Simulation summary

bare surface of amorphous InGaZnO4, reaction H2S → SH* + H* (dissociative adsorption), 1.16 nm² surface cell
functional: HSE06-D3(BJ)//r2SCAN+rVV10
remark: not checked against measurements; one patch of a glass that a learned potential made
adsorption energy E_ads of the reactant (negative = exothermic): -1.10 eV
reaction energy ΔE (separated reactants → product): -2.14 eV
reaction energy (from the separated reactants to the product, at the best site found): -2.35 eV

isolated H adatom on W(110)
functional: r2SCAN+rVV10
nearest W neighbor distance at the minimum-energy binding site: 1.91 Å
height above the topmost atom of the clean surface at the most stable adsorption site: 1.10 Å
atoms-in-molecules (AIM) charge at the lowest-energy site: -0.50 e
Hirshfeld spin moment (absolute value) of the adsorbed atom at its global-minimum adsorption site: 0.00 μ_B

0.25 ML O(fcc)/Ir(111)-(2×2), surface Ir atom (bonded to 9 Ir, and to S of the adsorbate; 1.1 Å below the adsorbate-free surface's top heavy atom) beside reacted SF4 (split into F2OS (with O from the slab, on Ir) and 2 × F (on Ir)), at a coverage of 0.98/nm²
functional: r2SCAN on r2SCAN+rVV10 geometries
remark: other products may be lower
ground-state Bader charge of Ir: 0.01 e
Bader charge on core-ionised Ir, counting the hole's positive charge: -0.14 e

N at the Rh(111)/TiN(111) coincidence interface with Ti-terminated TiN, one solute per 1.00 nm² of interface, lattice-matched at 16:13 surface cells with a 13.9° twist, mismatch strain of -0.4% and -0.4% taken up by TiN
functional: RPBE
remark: not checked against measurements; an idealized interface, with no sites tried inside the TiN
min E_seg vs. interstitial solute in bulk Rh (E_seg < 0: segregation favored): -1.86 eV